DFT results

We ran r2SCAN+rVV10 on V(110)/Sn-terminated 211 MAX-type Ti2SnC(0001) and found that its work of interfacial separation per unit area is 3.38 J/m2, its adhesion energy W_ad (capped at twice the metal's surface energy) is 3.38 J/m2, its Young–Dupré contact angle is 81.0 degrees and its equilibrium interfacial distance d_0 is 2.37 Å.
When O3W (Pnma, No. 62) is calculated with HSE, the calculated bandgap energy is 2.61 eV. As measured, O3W (P21/c) has a band gap of 2.8 eV (approximate).
We ran r2SCAN+rVV10 on Pm-3m RuAl(111) on F-43m ZnS(111)A, fit 3 (remark: this method failed a lab check: work of separation) and found that its interface separation energy is 2.11 J/m2.
We ran HSE on Tl7Ca2Cd12Te9F17 (P-4m2) and found that its calculated direct band gap is 1.90 eV and its calculated electronic band gap E_g with SOC included is 1.61 eV.
We ran r2SCAN+rVV10 with HSE06 band edges on monoclinic Ni3Sn4(100) on top of orthorhombic ZnSiN2(120) (remark: this method failed a lab check: a barrier's change between two metals on one substrate) and found that its n-type Schottky barrier is 2.58 eV and its p-type Schottky barrier is 2.30 eV.
We ran r2SCAN+rVV10 on BaCdFP (P4/nmm, No. 129) and found that its V/N is 22.1 Å3/atom.
We ran r2SCAN+rVV10 on a film of cubic ErAs(100) on cubic ZnS(110) (remark: this method failed a lab check: work of separation) and found that its interface separation energy is 0.544 J/m2.
We ran r²SCAN on a RhTi/amorphous ZrO2 gate stack (remark: a learned potential made the glass; this method failed a lab check: effective work function on HfO₂) and found that its metal gate effective work function is 4.01 eV.
We ran r2SCAN+rVV10 with HSE06 band edges on cubic Al(100) on top of cubic Cu3TaTe4(100) (remark: this method failed a lab check: a barrier's change between two metals on one substrate) and found that its n-type Schottky barrier is 0.643 eV and its p-type Schottky barrier is 0.990 eV.
When Fm-3m BaTe(100) on Fd-3m Si(100) is calculated with r2SCAN+rVV10 with HSE06 band edges, the valence band offset E_v(BaTe) − E_v(Si) is -0.841 eV and the conduction band offset E_c(BaTe) − E_c(Si) is 0.0873 eV.
We ran r2SCAN+rVV10 on a film of TaN(10-10) [P-6m2] on cubic Al(111) and found that its interface separation energy is 1.75 J/m2, its shortest interfacial contact distance is 1.90 Å and its ΔΦ (TaN relative to Al) is 1.37 eV.
When a film of cubic RbF(100) on tetragonal AgGaS2(110) is calculated with r2SCAN+rVV10, the interface separation energy is 0.191 J/m2, the shortest interfacial contact distance is 2.30 Å and the interface dipole potential is -1.15 eV.
We ran r2SCAN+rVV10 with HSE06 band edges on rhombohedral GaF3(0001) deposited on cubic CdTe(111)B and found that its valence band offset E_v(GaF3) − E_v(CdTe) is -5.33 eV and its conduction band offset E_c(GaF3) − E_c(CdTe) is 1.14 eV.
When a film of cubic BAs(110) on cubic Sc2O3(100), fit 2 is calculated with r2SCAN+rVV10, the interface separation energy is 1.23 J/m2, the shortest interfacial contact distance is 1.41 Å and the interface dipole potential is 1.03 eV.
When coesite (O2Si) is calculated with r²SCAN, the rigidity modulus is 62 GPa and the Young modulus is 156 GPa. When it is measured, the shear modulus is 61.6 GPa (coesite, 298 K, isotropic aggregate) and the Young's modulus is 157.06 GPa (coesite, 298 K, isotropic aggregate average from single-crystal elastic constants).
When a film of tetragonal SnO2(100) on monoclinic As2Te3(001) is calculated with r2SCAN+rVV10, the interface separation energy is 0.318 J/m2, the shortest interfacial contact distance is 2.89 Å and the interface dipole potential is 1.23 eV.
When a film of cubic BaO(100) on orthorhombic ZnAs(010) is calculated with r2SCAN+rVV10, the interface separation energy is 0.694 J/m2, the shortest interfacial contact distance is 1.83 Å and the interface dipole potential is -2.01 eV.
We ran r2SCAN+rVV10 on a film of cubic YMg(100) on cubic ZnS(100), fit 2 and found that its shortest interfacial contact distance is 2.54 Å and its interface dipole potential is -2.67 eV.
We ran r2SCAN+rVV10 on a film of orthorhombic Bi2TeO6(110) on tetragonal InPS4(100) and found that its interface separation energy is 0.661 J/m2, its shortest interfacial contact distance is 1.58 Å and its interface dipole potential is 0.462 eV.
We ran r2SCAN+rVV10 on a film of orthorhombic NiSb2(101) on tetragonal ZnSb2O6(100) and found that its shortest interfacial contact distance is 1.96 Å and its interface dipole potential is -1.65 eV.
We ran r2SCAN+rVV10 on Fm-3m TiN(100) on R-3m CuCrO2(1-102) and found that its shortest interfacial contact distance is 2.04 Å and its interface dipole potential is -0.607 eV.
When TiO2(101) [I41/amd] deposited on orthorhombic Sr2SnS4(010), fit 2 is calculated with r2SCAN+rVV10 with HSE06 band edges, the valence band offset E_v(TiO2) − E_v(Sr2SnS4) is -1.77 eV and the conduction band offset E_c(TiO2) − E_c(Sr2SnS4) is -1.76 eV.
When Fm-3m Ir(100) on I41/a CaWO4(001) is calculated with r2SCAN+rVV10 with HSE06 band edges (remark: this method failed a lab check: a barrier's change between two metals on one substrate), the n-type Schottky barrier is 1.70 eV and the p-type Schottky barrier is 3.89 eV.
We ran r2SCAN+rVV10 on a BiTeI/WSe2 heterobilayer and found that its interlayer binding energy per unit area is 13.4 meV/Å^2 and its interlayer distance d is 3.62 Å.
When Be on InAs(110) is calculated with r2SCAN with HSE06 band edges (remark: this method failed a lab check: a barrier's change between two contacts on one III–V crystal; this method failed a lab check: a barrier's change between two nitrides or other such compounds on Si or Ge), the n-type Schottky barrier is -0.726 eV and the p-type Schottky barrier is 0.976 eV.
We ran r2SCAN+rVV10 on antimonene monolayer on a Nb2CS2 electrode and found that its unrelaxed work of separation W_sep is 0.302 J/m2, its monolayer–substrate separation is 3.26 Å, its contact work function is 5.95 eV and its vacuum-level shift ΔE_vac upon sheet adsorption is -0.903 eV.
When theta-Al2Cu is calculated with r²SCAN, the total magnetic moment per atom is 0.00 Bohr magnetons per atom.
When a film of cubic Pt(111) on orthorhombic BiF3(100) is calculated with r2SCAN+rVV10, the shortest interfacial contact distance is 2.25 Å and the interface dipole potential is 0.661 eV.
When a WSe2/ZrS2 heterobilayer is calculated with r2SCAN+rVV10 with HSE06 band edges (remark: this method failed a lab check: barrier for holes), the valence band offset E_v(ZrS2) − E_v(WSe2) is -1.69 eV.
We ran r2SCAN+rVV10 on a film of trigonal HfS2(0001) on orthorhombic Zn2SnO4(101) [spinel (111)] and found that its interface separation energy is 0.623 J/m2, its shortest interfacial contact distance is 2.19 Å and its interface dipole potential is 0.273 eV.
When cubic NiSi2(111) on top of monoclinic HfO2(10-1) is calculated with r2SCAN+rVV10 with HSE06 band edges (remark: this method failed a lab check: a barrier's change between two metals on one substrate), the n-type Schottky barrier is 1.98 eV and the p-type Schottky barrier is 3.68 eV.
When α-In2Se3 monolayer (tetrahedral In down) on a NbS2 electrode is calculated with r2SCAN+rVV10, the unrelaxed work of separation W_sep is 0.277 J/m2, the monolayer–substrate separation is 3.29 Å, the contact work function is 6.30 eV and the vacuum-level shift ΔE_vac upon sheet adsorption is 0.381 eV.